First-principles data

TiRh2Al8 (Immm, #71); HSE; near-Fermi-level density of states (DOS, window half-width ≈ 0.4 eV): 0.263 states/eV per atom
TlMnAlF6 (P312, #149); r²SCAN; unit cell dimension a: 5.333 angstrom; lattice parameter c: 5.916 angstrom